DFT results

Formula & Symmetry & Theory & Longitudinal acoustic velocity (polycrystalline average) [km/s] & Speed of sound (shear waves, polycrystal) [km/s] & Debye temperature Θ$_D$ from the average sound velocity [K] \\
\hline
OsNbLiSi & F$\bar{4}$3m & LDA & 5.959 & 3.211 & 450.0 \\
half-Heusler PbNiHf & - & PET-OMat-S (machine-learned potential) & 4.084 & 2.306 & 281.9 \\
SnLa$_3$O & Pm$\bar{3}$m & PET-OMAD-S (machine-learned potential) & 3.734 & 1.853 & 211.1 \\
Zn$_2$YSi$_2$ & C2/m & PBEsol & 4.618 & 1.631 & 215.0 \\